Calculated properties

Task: estimate the DFT (PBEsol) result for Ti₄Fe₂PdPtSb₄ (I-4).
Answer: energy of mixing from Ti2FePtSb2 and Ti2FePdSb2 in the I-42d structure 0.165 meV/atom